| compound | case | theory | remark | ΔE_ads for the molecularly adsorbed state (negative = stable) [eV] |
|---|---|---|---|---|
| model of the native oxide film on cobalt, wurtzite CoO(0001) with bridging OH at a surface density of 5.7 nm⁻² | tricarbonyl(trimethylenemethane)ruthenium adsorbed on a full inhibitor layer of ethanol (bound by EtOH + OH* → C2H5O* + H2O; 5.7 per nm²), supercell area of 1.40 nm² | optB88-vdW//r²SCAN+rVV10 | not checked against measurements; this method nearly closes the oxide's gap | -0.50 |
| bare TiSi2(001) in the C54 phase | H2 adsorbed on a full inhibitor layer of acetylacetone (enol) (bound by Hacac → C5H7O2* + H*; 2.6 per nm²), supercell area of 1.57 nm² | r²SCAN+rVV10 | this method missed its lab check on layers' densities and losses; the slab has a lower form | -0.06 |